DFT results

With DFT (r2SCAN), we obtain for a neutral nitrogen interstitial defect (N_i) in Ir [C2/m] (vs. pure elements, 27 atoms/cell) (remark: doubtful) a defect formation energy of 3.20 eV.
With r2SCAN+SOC, we obtain for MgZnSi2Sb2As2 [C2] an energy of formation of -0.17 eV per atom.
Calculations on NpSeO5 [P21/m] with HSE06+D3(BJ) yield a net moment of 0.14 μB per atom.
With HSEsol+SOC, we obtain for the (110) surface of BaCu4P2 [C2/m] (7.6-Å-thick slab) (remark: doubtful: it includes the strain energy of another functional's geometry) a surface energy of 0.86 J/m².
With DFT-PBEsol, we obtain for NaLi3O4 [C2/m] an energy of formation of -1.35 eV per atom.
Calculations on niobium at the silicon position (Nb_Si) in La2SiO5 [P2_1/c] (site fraction 1/4) with PBEsol+DMFT yield a largest lasting moment of a d shell in the paramagnet of 0.750 μB and a largest instantaneous moment of a d shell of 1.504 μB.
With DFT-PBEsol, we obtain for mercury at the aluminum position (Hg_Al) in In3AlPAs3 [Pmm2] (site fraction 1/4) a substitution energy of 1.62 eV.
Calculations on the (001) surface of Ca2MgO3 [Immm] (19.5-Å-thick slab) with DFT (LDA) yield an electron affinity of 1.53 eV.
With DFT (LDA), we obtain for a 2D form of CaSb2O4 [C2/m] (1-layer) an electron affinity of 2.37 eV.
With DFT-PBEsol, we obtain for Ti8Al2C3N3 [P3m1] an elastic constant C33 of 333.0 GPa, an elastic constant C44 of 139.3 GPa and a Poisson's ratio (Hill average) of 0.213.
With PET-MAD-S 1.6+D3(BJ) (machine-learned potential), we obtain for neutral antisite selenium on the tin sublattice (Se_Sn) (next to 5 S and 1 Se) in a sheet of Sn3S4Se2 (vs. pure elements, 27 atoms/cell) a defect formation energy of 2.54 eV.
Calculations on Ti4Mo3 [C2/m] with PET-OMat-S (machine-learned potential) yield a bulk modulus of 154 GPa.
With DFT (r2SCAN), we obtain for neutral antisite copper on the nickel sublattice (Cu_Ni) in NiCu5 [Amm2] (36-atom cell, Ni-rich growth conditions) a defect formation energy of -0.18 eV.
With HISS, we obtain for La3In5 [Cmcm] a density of states within about 0.4 eV of the Fermi level of 0.541 states/eV per atom.
With vdW-DF2, we obtain for a (0001) film of NbCo3 (about 14 Å thick, with Ir for the outermost Co) a work function of 5.53 eV.
With DFT (r2SCAN), we obtain for Cd6SO5 [R3] a calculated band gap of 0.38 eV.